At the PBEsol level, NaInO2 (R-3m) (+2.4% biaxial strain in the (0001) plane) shows a polycrystalline shear wave velocity of 3.125 km s⁻¹ and an elastic-constant Debye temperature TD of 440.9 K. At the PBEsol level, Sc4BiSb3 (Pm-3m) shows a polycrystalline shear wave velocity of 2.378 km s⁻¹ and an elastic-constant Debye temperature TD of 270.1 K. At the PET-OMAD-S (machine-learned potential) level, CuRh (P4/mmm) shows a polycrystalline shear wave velocity of 2.551 km s⁻¹ and an elastic-constant Debye temperature TD of 367.7 K. At the PET-OMAD-S (machine-learned potential) level, CuAu-ordered AlGaAs2 (P-4m2) shows a polycrystalline shear wave velocity of 2.870 km s⁻¹ and an elastic-constant Debye temperature TD of 334.8 K.